Ir adatom on Ir(111), 3% biaxial tension; r2SCAN+rVV10 (remark: this method missed its lab check on metal adatoms; the program warned about an electronic state); adsorption energy from the free atom (negative if bound) -6.068 eV
gas-phase dissociation GaH2(OEt)⁺ → GaH2⁺ + OEt; ωB97M-V//ωB97X-D3(BJ) (remark: not checked against measurements; a structure keeps a stray imaginary mode); dissociation energy at 0 K 1.73 eV
Cl atom elimination from WCl3 upon gas-phase electron capture to leave the WCl2⁻ anion; r2SCAN-D4//ωB97X-D3(BJ) (remark: not checked against measurements; a ground state's spin is unsure); thermochemical threshold energy at 0 K 2.87 eV
the reaction SiH3SiHSiH3* → SiH3SiH* + SiH3* on Si-terminated CoSi2(111); RPBE//rev-vdW-DF2 (remark: a bond is so stretched that an adsorbate may be little more than its pieces; the saddle has no imaginary mode on a rigid slab); activation barrier from the adsorbed reactant 0.20 eV
intermediate in the gas-phase exchange of ligands between HfF4 and AlCl3 to give HfClF3 and AlCl2F, singlet, with both the reactant and the product bonds; PW6B95-D3(BJ)//ωB97X-D3(BJ) (remark: not checked against measurements); enthalpy at 298 K relative to the separated reactants -130.6 kJ/mol
gas-phase reaction MoF4 + H2 → MoHF3 + HF; transition-state theory on ωB97M-V//PBE0-D3(BJ) (remark: not checked against measurements; oxidative addition wasn't searched); log10 of the rate per molecule in s⁻¹ under 100 Pa of the co-reactant (200 °C) -9.5; log10 of the rate per molecule in s⁻¹ under 100 Pa of the co-reactant (300 °C) -7.0; log10 of the rate per molecule in s⁻¹ under 100 Pa of the co-reactant (400 °C) -5.3
h-BN [P63/mmc], Mg on B's site, with the pure elements as reservoirs; rev-vdW-DF2 with HSE06 band edges (remark: not converged with the cell's size; not checked against measurements); formation energy with Fermi level in mid gap 5.01 eV; most stable charge with Fermi level in mid gap -1 e
cassiterite (tin dioxide), Li(Sn), q = -3, w/o free-carrier scattering, directional avg.; r2SCAN + T-matrix and Boltzmann transport (remark: this method missed its lab check on dopants that give free carriers; the defect's scattering is probably a little low); lattice thermal conductivity at 300 K (1e17 defects/cm³) 47.1 W/(m K); lattice thermal conductivity at 300 K (1e18 defects/cm³) 46.8 W/(m K); lattice thermal conductivity at 300 K (1e19 defects/cm³) 44.0 W/(m K); lattice thermal conductivity at 300 K (1e20 defects/cm³) 30.3 W/(m K); lattice thermal conductivity at 300 K (1e21 defects/cm³) 12.5 W/(m K)
β-Si3N4 [P63/m], Sn on Si's site, charge -2, atom: Sn with 4 N at 2.12 to 2.58 Å, part of the defect; HSE06 ΔSCF on r2SCAN geometries (remark: such values missed their lab check, which had only other elements); core-level Sn 3d binding-energy shift (relative to Sn on Si's site at charge 0) -2.47 eV
amorphous In-Ga oxide (In:Ga = 3:1), In atom (bonded to 6 O at 2.07 to 2.54 Å), defect-free, quenched sample 1; HSE06 on r2SCAN geometries (remark: such values missed their lab check, which had only other elements; a learned potential made the glass; the sign means little, as η is near 1); quadrupole coupling C_Q of ¹¹⁵In -213 MHz
interstitial Na atom in hydrogenated amorphous carbon (a-C:H) containing 36 at.% H, Fermi energy at midgap; r²SCAN (remark: not checked against measurements; the glass is a bond-switching model); most stable charge state 1 e
conversion of adsorbed MoO(OH)Br2 and adsorbed hydrogen into adsorbed MoOBr2 and adsorbed H2O on Mo(110); optB88-vdW//rev-vdW-DF2 (remark: this method puts whole depositions too far uphill); reaction energy (each species adsorbed separately) 1.45 eV